First-principles data

formula & case & method & remark & result \\
\hline
the aqueous oxidation of the Zn-S bond of Zn(OH)(H2O)2-SH (a cluster model of ZnS) by Br2 & 3 further explicit waters, etchant at 1 mol/L, multistep oxidation & LC-ωPBE-D3(BJ)/SMD//B3LYP-D4 & this method missed its lab check; includes the metal's uptake of water; the metal may hold too few waters & ΔG of the reactant complex vs. separated reactants (25 °C) 7.7 kJ/mol; free energy of the S–Br bond-forming transition state TS1 relative to the isolated reactants at 25 °C 12.1 kJ/mol; free energy of the first intermediate with respect to the isolated reactants, bond intact and no new non-aqua group on the metal, 25 °C -17.8 kJ/mol; ΔG_INT2 vs. infinitely separated reactants, intact bond and no new non-aqua ligand at the metal after oxidant scission, 25 °C -142.3 kJ/mol; Gibbs energy of the third intermediate relative to the separated reactants (with the bond whole and a new group other than water on the metal after the oxidant has split, 25 °C) -164.3 kJ/mol; fourth transition-state free energy with respect to infinitely separated reactants (zinc–sulfur bond cleavage, 25 °C) -111.1 kJ/mol \\
reaction Al(acac)(CH3)2* → Al(acac)(CH3)* + CH3* on Al-terminated Ni2Al3(10-11) & acac: acetylacetonate & RPBE//rev-vdW-DF2 & - & E_TS − E_IS, with the adsorbed reactant as initial state 0.40 eV; transition-state level on the energy profile, with the gas-phase reactant as zero -0.47 eV \\
the reaction N2H4* → NH2NH* + H* on Mo(110) precovered with 5.3 Cl per nm² & 1.12 nm² cell & harmonic transition-state theory on optB88-vdW//rev-vdW-DF2 & the same calculation in rev-vdW-DF2 missed its lab check on clean surfaces' barriers; the layer rearranges into a higher form than its reference, and a lower one may exist & log₁₀ of the forward rate constant k_f (s⁻¹) at 200 °C 7.0; log₁₀ of the forward rate constant k_f (s⁻¹) at 300 °C 8.1; log₁₀ of the forward rate constant k_f (s⁻¹) at 400 °C 8.8; lg(k_rev/s⁻¹) at 300 °C, site-normalised, unit coverages -0.4 \\
O vacancy with added H near the amorphous La2O3/amorphous SiO2 interface & distance from interface 1 into the amorphous SiO2: 1.6 Å & HISS & one site in one model; the passivant doesn't stay bonded at the defect; its depth differs with its charge; the same calculation in HSE06 missed its lab check & trap energy E_T − E_V for the +1/-1 transition, with respect to the a-La2O3 valence band 4.15 eV \\